Calculated properties

| Formula | Space group | System | Functional | Remark | Result |
|---|---|---|---|---|---|
| ordered Hg0.25Zn0.75S0.75Se0.25 | P3m1 | - | HLE16 | - | mean electronic relative permittivity 5.061; long-wavelength refractive index (mean over directions) 2.250 |
| AuC2Na | P-6m2 | - | PBEsol | - | mean electronic relative permittivity 4.184; long-wavelength refractive index (mean over directions) 2.045; birefringence (extraordinary less ordinary index) 0.970 |
| AcHgIO6 | P312 | (0001)-plane biaxial strain: +1.5% | r2SCAN | - | mean electronic relative permittivity 3.883; long-wavelength refractive index (mean over directions) 1.970; birefringence (extraordinary less ordinary index) -0.171 |
| ordered AlAs0.6Sb0.4 | I-4m2 | - | PBEsol | doubtful | mean electronic relative permittivity 10.69; mean lattice thermal conductivity at 300 K 25.23 W/(m K); lattice thermal conductivity across the c axis at 300 K 29.78 W/(m K); mean lattice thermal conductivity at 300 K with a single isotope of each element 25.45 W/(m K); long-wavelength refractive index (mean over directions) 3.269 |
| Zn3STe2 | Cc | - | r2SCAN | - | mean electronic relative permittivity 7.180; long-wavelength refractive index (mean over directions) 2.680 |
| Ac2SeSBr2 | P-4m2 | - | r2SCAN | - | mean electronic relative permittivity 4.560; long-wavelength refractive index (mean over directions) 2.135; birefringence (extraordinary less ordinary index) -0.103 |
| HfPbGe2O8 | Cmmm | - | PBEsol | doubtful | mean electronic relative permittivity 5.544; long-wavelength refractive index (mean over directions) 2.355 |
| SnSrTe2 | Cm | - | PBEsol | doubtful | mean electronic relative permittivity 20.61; long-wavelength refractive index (mean over directions) 4.540 |
| Cl5NbRb2Se | I4mm | - | r²SCAN+D3(BJ)-ATM | - | mean electronic relative permittivity 3.483; long-wavelength refractive index (mean over directions) 1.866 |
| Mg2Cd2SeS3 | Pmm2 | - | r2SCAN | - | mean electronic relative permittivity 6.453; long-wavelength refractive index (mean over directions) 2.540 |
| CsInI2 | C2/c | - | r2SCAN | - | mean electronic relative permittivity 3.672; long-wavelength refractive index (mean over directions) 1.916 |
| KNaZn2Sb2 | P-3m1 | - | PBEsol | doubtful | mean electronic relative permittivity 14.90; long-wavelength refractive index (mean over directions) 3.860 |
| LiRhSbSc | F-43m | - | PBEsol | doubtful | mean electronic relative permittivity 17.74; long-wavelength refractive index (mean over directions) 4.212 |
| LN-type O3SnZn | - | uniaxial ε_[1-100] = +4.5%, ε_⊥ = 0 | AK13 | - | mean electronic relative permittivity 4.225; long-wavelength refractive index (mean over directions) 2.056 |
| Cs2SrCdCl6 | Fm-3m | - | r2SCAN | - | mean electronic relative permittivity 2.728; long-wavelength refractive index (mean over directions) 1.652; birefringence (extraordinary less ordinary index) 0.000 |
| BaSr2WO6 | C2/m | - | r2SCAN | - | mean electronic relative permittivity 4.011; long-wavelength refractive index (mean over directions) 2.003 |
| NbCoSi | F-43m | - | PBEsol | doubtful | mean electronic relative permittivity 22.53; mean lattice thermal conductivity at 300 K 38.99 W/(m K); mean lattice thermal conductivity at 300 K with a single isotope of each element 39.24 W/(m K); long-wavelength refractive index (mean over directions) 4.747 |
| BrClF4HfK2 | Cm | - | PBEsol | - | mean electronic relative permittivity 2.482; long-wavelength refractive index (mean over directions) 1.575 |
| AuLaSe2 | C2/m | with the lattice vectors of LaAuS2 | PBEsol | doubtful | mean electronic relative permittivity 9.058; long-wavelength refractive index (mean over directions) 3.010 |
| Cl4Cs2F2Se | I4/mmm | - | SG4 | - | mean electronic relative permittivity 2.959; long-wavelength refractive index (mean over directions) 1.720; birefringence (extraordinary less ordinary index) -0.203 |
| LiSScTe | Cc | - | r²SCAN+D3(BJ)-ATM | - | mean electronic relative permittivity 5.099; long-wavelength refractive index (mean over directions) 2.258 |
| BaCdMoO6Sr | F-43m | - | EV93 | - | mean electronic relative permittivity 4.810; long-wavelength refractive index (mean over directions) 2.193; birefringence (extraordinary less ordinary index) 0.000 |
| BiNb2O8Sb | I-4 | - | r2SCAN | - | mean electronic relative permittivity 6.408; long-wavelength refractive index (mean over directions) 2.531; birefringence (extraordinary less ordinary index) -0.180 |
| ordered PbSbO2Br0.5Cl0.5 | Amm2 | - | PBEsol | - | mean electronic relative permittivity 6.193; long-wavelength refractive index (mean over directions) 2.489 |